Calculated properties

CaIr3Ga4 in No. 123 was studied in r²SCAN, where its absorption of a small sphere in water (400 to 700 nm) equals 17 μm²/μm³ and its absorption of a small sphere in water (700 to 1350 nm) equals 5.2 μm²/μm³.
PaCo2Ni in No. 123 was studied in r²SCAN, where its quadrupole coupling size (Ni) equals 18.5 MHz and its highest NQR line (Ni) equals 9.27 MHz.
Within r²SCAN+U+rVV10, NaSnVCl6 in No. 163 is found to have a quadrupole coupling size (Cl) of 21.6 MHz and a highest NQR line (Cl) of 11.2 MHz.
Within r²SCAN+rVV10, Y4Sb2PS in No. 10 is found to have a colour CIELAB (L*) of 63, a colour CIELAB (a*) of 2, a colour CIELAB (b*) of -3 and a colour CIELAB (C*) of 4.
Within r²SCAN, KZrS2 in No. 166 is found to have an interband ε2 (3 eV) of 4.6 and an interband ε2 (5 eV) of 3.2.
Ge3SiTe4 in No. 31 was studied in r²SCAN+rVV10, where its energy above hull equals 110 meV/atom, its cohesive energy equals 3.34 eV/atom, its density equals 5.99 g/cm³ and its formation energy with spin-orbit coupling equals 0.044 eV/atom.
Na5Li4Ti5O14 in No. 1 was studied in r²SCAN+U, where its formation energy equals -2.8 eV per atom.
Within r²SCAN+rVV10, RbLiTiTe3 in No. 11 is found to have an electrons per atom (filled shells, Te 5p) of 4.8 and a band centre from the valence band top (filled shells, Te 5p) of -2.38 eV.